When a Si dangling bond (backed by two Si and one Ge) with added F near the interface of SiO2 on Si0.5Ge0.5(001) strained to Si (0.8 Å into the Si0.5Ge0.5 from interface 2) is calculated with HISS (remark: one site in one model; the site was built around H, so may be tight; a lower structure may be missing; not checked against measurements), the defect passivation energy with a reservoir of F2 molecules and a mid-gap Fermi level in Si0.5Ge0.5 (negative for an exothermic reaction) is -4.99 eV and the ΔE_pass for HF → 1/2 H2 passivation (exothermic < 0), EF at midgap of Si0.5Ge0.5 is -1.95 eV.